| formula | symmetry | case | method | calculated direct gap Eg,dir [eV] |
|---|---|---|---|---|
| PbSb2O6-type strontium metaantimonate | No. 162 | -2.4% (0001) biaxial strain | PBE | 3.395 |